Calculated properties

Compound  Symmetry  System  Functional  Result
Ni5Si  P-62m  (10-10)-oriented surface, 14.7 Å slab  HSE06  density of states within about 0.2 eV of the Fermi energy 0.632 states/eV per atom
HfMoSb  I4/mmm  neutral Mo-on-Hf antisite, 30-atom cell  rev-vdW-DF2  density of states within about 0.4 eV of the Fermi energy 0.467 states/eV per atom
Ti3Ga2N  P4132  (001)-oriented surface, 6.8 Å slab  PET-MAD-S 1.6 (machine-learned potential)  surface formation energy 2.10 J m⁻²
BaCdCu4O6  C2/m  -  OFR2  volume per atom 13.2 Å3/atom
Ti3Mo2Pt  Cmmm  -  HSE06  calculated bandgap energy 0.00 eV
CaRhCoP2  I-4m2  neutral rhodium-on-cobalt antisite, 25-atom supercell, elemental reference states  MACE-MPA-0 (machine-learned potential)  E_form -0.40 eV
Ge3Se4  C2/m  (110)-oriented surface, 7.1 Å slab  LDA  density of states within about 0.2 eV of the Fermi energy 0.344 states/eV per atom
Zr2TiSnTe8  P2/m  iodine-for-tellurium substitution (next to 1 Sn, 1 Ti and 1 Zr), 1-in-16 replacement  r2SCAN+D3(BJ)  a 6.620 Å; b-axis lattice constant 8.102 Å; c-axis lattice parameter 6.960 Å; ⟨d⟩ from the doped site to its 3 NNs 3.034 Å; atomic volume change ΔΩ/Ω0 1.662 %